First-principles data

DFT (PBEsol) predicts that a (0001) slab of Ti3Zr (space group P63/mmc) (4.7-Å-thick slab) has a computed bandgap of 0.00 eV. Experiment gives bulk Ti0.75Zr0.25 (alloy, α (hcp), P63/mmc) a band gap of 0 eV (a metal, no gap).